Calculated properties

Task: estimate the HSE06 on r2SCAN geometries result for the nearest metal to an H on metal at an O vacancy holding two H (charge 0) in underdense amorphous InGaZnO₄ of density 4.75 g/cm³ (remark: such values missed their lab check; a learned potential made the glass; some sites include a lasting rearrangement of the glass).
Answer: maximum absolute ⁷¹Ga quadrupolar coupling constant C_Q among 8 sites where that atom is Ga 38.8 MHz and standard deviation (1σ) of the magnitude of the ⁷¹Ga quadrupolar coupling constant C_Q over 8 sites where that atom is Ga 11.2 MHz